DFT results

Within ωB97X-D3(BJ), the transition state of the gas-phase protolysis IrF6 + CH3SH → Ir(CH3S)F5 + HF (quartet path, step 2 of 2) is found to have a H–F separation for the bond created by the reaction of 0.97 Å and a H-F Mayer bond order (bond formed by the reaction) of 0.84.